Computed values

Crystal	Symmetry	Case	Functional	Remark	Substitution energy E_sub [eV]
Nb2MoSe2Te4	P3m1	bismuth substituting for tellurium (site 3 of 4), site fraction 1/16	optB88-vdW	doubtful: it includes the strain energy of another functional's geometry	1.16
Y4AlS3	Cmmm	indium substituting for aluminum, site fraction 1/4	GGA-PBEsol	-	-0.11
Ba2SrCaSe4	P2/m	arsenic substituting for selenium (next to 3 Ba, 2 Ca and 1 Sr), site fraction 1/24	r²SCAN	-	3.02
NiAl2O4	Fd-3m	Sn substituting for Al, 1 in 16	r2SCAN+rVV10	doubtful: it includes the strain energy of another functional's geometry	1.24
Hf3NbAl2C2	P3m1	zinc substituting for aluminum (next to 6 Al, 3 Hf and 3 Nb), site fraction 1/8	r2SCAN+SOC	-	0.81
Ga8P2As5Sb	Pm	aluminum substituting for gallium (site 5 of 8), site fraction 1/16	LDA	doubtful: it includes the strain energy of another functional's geometry	-0.33
BaLaTi2O5	P4/mmm	hafnium substituting for barium, site fraction 1/4	GGA-PBEsol	-	4.22
Sc2NbSi2	P4/mbm	tungsten substituting for niobium, site fraction 1/6	PET-OMat-S (machine-learned potential)	-	0.50
Ti2C	I41/amd	Ge substituting for C, 1 in 8	GGA-PBEsol	-	3.23
Ag6SiSO8	I41/amd	Hg substituting for Ag (5-fold site), 1 in 12	SCAN+rVV10	doubtful: it includes the strain energy of another functional's geometry	0.41
Zr3S3Se2Te	P3m1	Ta substituting for Zr (next to 6 S), 1 in 12	rVV10	-	2.25
cubic niobium-tin	-	antimony substituting for tin, site fraction 1/8	r²SCAN	-	-0.54
Ga3Al3N4P2	P-4m2	Se substituting for P, 1 in 8	r²SCAN	-	0.85
WMoRhAl5	P4/mmm	silicon substituting for aluminum (next to 6 Al, 2 Mo, 2 Rh and 2 W), site fraction 1/20	GGA-PBEsol	-	-0.10
ZrTiSnS6	P3m1	tantalum substituting for titanium, site fraction 1/4	PET-OMat-S (machine-learned potential)	doubtful: it includes the strain energy of another functional's geometry	0.64
CaYRh4Ge4	P4/mmm	zirconium substituting for yttrium, site fraction 1/4	GGA-PBEsol	-	1.12
Sr2LaTaO6	P2_1/c	barium substituting for lanthanum, site fraction 1/4	r²SCAN	-	4.71
Li2MgMnF6	R3	lead substituting for lithium (site 1 of 2), site fraction 1/8	r²SCAN	-	5.76
AgInGa5	P4/mmm	Pd substituting for Ag, 1 in 8	BEEF-vdW	doubtful: it includes the strain energy of another functional's geometry	-1.03
CsCl-type RuSi	Pm-3m	Sc substituting for Ru, 1 in 16	PET-OMat-S (machine-learned potential)	-	1.85
HfGa2-type TiAl2	-	zinc substituting for titanium, site fraction 1/8	HSE	-	1.84
Co2AlSi2	P-3m1	thallium substituting for aluminum, site fraction 1/6	HSE	-	3.70
Y2Ni12P7	P-6	chlorine substituting for phosphorus (3-fold site), site fraction 1/14	PET-OMat-S (machine-learned potential)	-	0.99
Bi2O2Se	I4/mmm	Ag substituting for Bi, 1 in 10	r2SCAN+D4	-	2.54